Computed values

the reaction CH2NC(CH3)NC* + O* → CHNC(CH3)NC* + OH* on Ir(111) by rev-vdW-DF2 (remark: this method missed its lab check) -> activation barrier from the separately adsorbed reactants 0.99 eV
adsorbate-free Ge(001)-(2×1) strained biaxially by −1.5% in the surface plane, reaction SiH2Cl2(g) → SiHCl2* + H* (dissociative adsorption) at the two atoms of one dimer (bare Ge and bare Ge), 2.48 nm² cell by transition-state theory on r2SCAN+rVV10 (remark: this method missed its lab check on barriers) -> log10 of the rate of crossing the barrier in s⁻¹ (from the gas at 1 Torr, per free site, 300 °C) 0.0, log10 of the rate of crossing the barrier in s⁻¹ (from the gas at 1 Torr, per free site, 400 °C) 0.2, log10 of the rate of crossing the barrier in s⁻¹ (from the gas at 1 Torr, per free site, 500 °C) 0.3, log10 of the rate constant of crossing the barrier in s⁻¹ (from the adsorbed state, 300 °C) 7.3, log10 of the rate constant of crossing the barrier in s⁻¹ (from the adsorbed state, 400 °C) 7.9, log10 of the rate constant of crossing the barrier in s⁻¹ (from the adsorbed state, 500 °C) 8.4
clean (0001) surface of ruthenium, reaction MoCl5 → MoCl4* + Cl* at a full inhibitor layer of aniline (bound by aniline → C6H6N* + ½ H2; 1.9 per nm²), 1.57 nm² cell, gas at 10 Pa by transition-state theory on optB88-vdW//r2SCAN+rVV10 (remark: not checked against measurements; an unconfirmed saddle; other bonds change too; the inhibitors move aside, over an unknown barrier; with estimated vibrations) -> log10 of the net rate per site in s⁻¹, ignoring competing reactions (250 °C) 4.1, log10 of the net rate per site in s⁻¹, ignoring competing reactions (400 °C) 4.0, log10 of the net rate per site in s⁻¹, ignoring competing reactions (550 °C) 3.7
Al2O3(0001) (α phase, clean surface), surface Al atom (bonded to 3 O, and to Br of the adsorbate; 0.5 Å above the adsorbate-free surface's top heavy atom) beside reacted SiBr4 (split into Br3Si (on Al and O) and Br (on Al)), coverage 0.73 per nm² by PBEsol ΔSCF on r2SCAN+rVV10 geometries (remark: its lab check passed, but had no case like this; its calibration, in a metal, may not carry over; other products may be lower) -> core-level Al 2p3/2 binding energy (from the vacuum level of the adsorbate-free surface, calibrated to one measured line) 77.77 eV
amorphous In-Ga-Zn oxide (In:Ga:Zn = 2:1:1), In atom (bonded to 6 O; 3.40 Å from the defect) at interstitial H (charge -1; as a hydroxyl; nearest metals Zn at 2.4 Å, Zn at 2.5 Å, In at 2.6 Å, In at 2.8 Å and In at 3.0 Å) by LAK on r2SCAN geometries (remark: such values missed their lab check, which had only other elements; a learned potential made the glass; metals trap two of the electrons, and in HSE06 such forms are almost never as stable as charge +1) -> quadrupole coupling C_Q of ¹¹⁵In -152 MHz
gas-phase dissociative electron attachment e⁻ + Si(nBu)F3 → SiF3⁻ + nBu by PBE0-D3(BJ)//ωB97X-D3(BJ) (remark: not checked against measurements) -> thermochemical threshold energy at 0 K 1.77 eV
ZnTe (No. 216), coherent twin boundary with (111) as the twin plane, a rotation twin, under 2% tensile biaxial strain in the plane by HSE06 on r2SCAN geometries -> step in an electron's potential energy across the fault (going towards the cation face) -0.002 eV
HCl/β-Si3N4(0001) adsorption system, bare surface, coverage 0.67 per nm², intact by r2SCAN+rVV10 (remark: not checked against measurements; the surface is metastable, as it has a lower form; at best metastable, as a reacted form is lower in r2SCAN+rVV10) -> adsorption energy (negative if bound) -0.77 eV
wurtzite-structured GaN(0001) thin film with nitrogen-terminated MoN(0001) top and bottom electrodes shorted together, 8 cation planes thick, NiAs-type MoN strained to fit the film, abrupt single-domain model, planes counted from the interface that the polarization points away from by r2SCAN+rVV10 (remark: not checked against measurements; an electrode reconstructed) -> out-of-plane polar cation-anion offset in cation plane 7 0.67 Å, out-of-plane polar cation-anion offset in cation plane 8 0.69 Å
PbHf2C (No. 194), averaged over orientations, single crystal with fully diffuse surfaces by RPBE + a Boltzmann size-effect model (remark: not checked against measurements; its bulk resistivity comes from a calculation that missed its lab check) -> square-wire resistivity at 295 K (5 nm wide) 77.9 μΩ cm, square-wire resistivity at 295 K (10 nm wide) 52.6 μΩ cm, square-wire resistivity at 295 K (20 nm wide) 39.9 μΩ cm, square-wire resistivity at 295 K (50 nm wide) 32.7 μΩ cm
α-As2Te3 (No. 12), phosphorus on the arsenic site, on the 4i site with 3 Te neighbours at a mean 2.67 Å, in the growth that favours it most, with chemical potentials relative to the elements of 0 eV for P and -0.02 eV for As by r2SCAN+rVV10 with HSE06 band edges (remark: not checked against measurements) -> formation energy with Fermi level at valence band top (charge 0) 0.38 eV, formation energy with Fermi level at valence band top (charge -2) 1.95 eV, formation energy with Fermi level in mid gap 0.38 eV
gas-phase ion-pair formation e⁻ + BMe2(AsH3) → BMe(AsH3)⁺ + CH3⁻ + e⁻ by CCSD(T)//ωB97X-D3(BJ) (remark: not checked against measurements; the neutral has a lower form) -> thermochemical threshold energy at 0 K 10.04 eV
free-standing ZrO2 slab (parent phase: cubic Fm-3m, orientation: (100), cation layers: 2), bare, held to its symmetry by r2SCAN+rVV10 (remark: not checked against measurements; keeps its phase only while its symmetry is held) -> surface stress along the cell's 5.08 Å edge (positive if tensile) 4.94 N/m, surface stress perpendicular to the cell's 5.08 Å edge (positive if tensile) 4.94 N/m, magnitude of the shear surface stress along the cell's 5.08 Å edge 0.02 N/m
pair of neutral Te and Pb atoms in vacuum, lowest electronic state found, spin-unrestricted by scalar-relativistic LDA (remark: unlike r2SCAN's) -> net number of unpaired spins (0.6 Å apart) 0.00, net number of unpaired spins (0.7 Å apart) 0.00, net number of unpaired spins (0.8 Å apart) 2
gaseous BH, name: boron monohydride by ωB97M-V//ωB97X-D3(BJ) (remark: more diffuse functions might bind the anion more) -> change in the anion's energy on relaxing from the neutral's geometry 0.00 eV
interstitial H in a stack of amorphous Al2O3 between Mo(110) electrodes, 1.3 Å from the electrode's outer plane at interface 1, 8.9×10¹³ per cm² by hybrid DFT (HSE06) (remark: one site in one model; not checked against measurements) -> formation energy at the electrode's Fermi level (against H2 molecules) -0.66 eV
hydroxylated α-cristobalite SiO2(101) (single silanols, 4.9 OH/nm²), reaction O-H* + SiH3(NSi2H6) → O-SiH2(NSi2H6)* + H2 (first ligand exchange), 1.63 nm² cell by HSE06-D3(BJ)//r2SCAN+rVV10 with a CCSD(T) cluster correction (remark: not checked against measurements; includes a rearrangement after desorption) -> desorption energy of the gaseous product -0.14 eV
(100)-oriented Si substrate (2×1, every dimer atom bonded to one H) relative to an amorphous SiO2 substrate (4.1 OH/nm²), initial uptake of dicarbonyl(methylcyclopentadienyl)(nitrosyl)molybdenum with no inhibitor, precursor at 10 Pa by transition-state theory on optB88-vdW//r2SCAN+rVV10 (no better than guessing on published processes) (remark: r2SCAN+rVV10 missed its lab check on sticking probabilities; first steps on ideal surfaces, not a film's selectivity; one patch of a glass that a learned potential made; the slab has a lower form; this approach missed its lab check on selectivity) -> log10 of the uptake rate on H-terminated Si over that on SiO2 (250 °C) -3.5, log10 of the uptake rate on H-terminated Si over that on SiO2 (350 °C) -2.9
dissociative electron attachment to gas-phase P(SiH3) giving SiH3⁻ and P by CCSD(T)//ωB97X-D3(BJ) (remark: not checked against measurements) -> thermochemical threshold energy at 0 K 1.16 eV
gaseous TiOBr2, name: dibromooxotitanium by ωB97X-D3(BJ) -> Ti-O distance 1.573 Å, Ti-Br distance (center to ligand) 2.364 Å, Br-Ti-Br angle 128 degrees, Br-Ti-O angle 116 degrees
amorphous indium gallium oxide with an atomic In:Ga ratio of 1:5, O atom (bonded to 3 Ga; 3.13 Å from the defect) at an O vacancy (charge 0; the missing O was bonded to 1 In and 2 Ga; nearest metals In at 1.5 Å, Ga at 1.8 Å, Ga at 2.5 Å, Ga at 3.4 Å and Ga at 3.7 Å) by HSE06 on r2SCAN geometries (remark: such values missed their lab check; a learned potential made the glass) -> quadrupole coupling C_Q of ¹⁷O 7.01 MHz
Pt/Pt(111), single adatom at a B-type step by DFT-PBEsol (remark: the same calculation in r2SCAN+rVV10 missed its lab check on barriers) -> hopping barrier on the upper terrace 0.282 eV, hopping barrier along the step's foot 0.768 eV, barrier for descending the step by a hop, from its upper edge 0.713 eV, Ehrlich-Schwoebel barrier by a hop (descent saddle less terrace saddle) 0.161 eV, barrier for descending the step by exchange, from its upper edge 0.751 eV, Ehrlich-Schwoebel barrier by exchange (descent saddle less terrace saddle) 0.199 eV
amorphous indium gallium oxide with an atomic In:Ga ratio of 3:1, Ga atom (neighbours O at 1.84, 1.84, 1.90 and 1.93 Å; nearest metal In at 3.03 Å), defect-free, quenched sample 3 by HSE06 ΔSCF on r2SCAN geometries (remark: not checked against measurements; a learned potential made the glass) -> core-level Ga 2p binding-energy shift (relative to its element's mean in the defect-free film) 0.31 eV
hydroxylated monoclinic HfO2 (001) facet with 7.6 μ-OH groups per nm², O atom (in C5H7O2; bonded to C; accepting 2 H bonds from O) of reacted acetylacetone (enol) (split into C5H7O2 (on Hf) and H (on O)), coverage 0.95 per nm² by r2SCAN ΔSCF on r2SCAN+rVV10 geometries (remark: its lab check passed, but had no case like this; other products may be lower) -> core-level O 1s binding energy (from the vacuum level of the adsorbate-free surface, calibrated to one measured line) 536.18 eV, core-level O 1s binding-energy shift (relative to the substrate's own line) 0.88 eV, initial-state part of the O 1s shift (relative to the substrate's own line) 0.07 eV, final-state (screening) part of the O 1s shift (relative to the substrate's own line) 0.81 eV